GGA-PBE predicts that Cu2CdSnO4 (space group P4mm) has a volume of 15.6 Å³ per atom.
r2SCAN meta-GGA predicts that CsCoCrF7 (space group Cmcm) has a largest spin moment on one atom of 2.820 μB.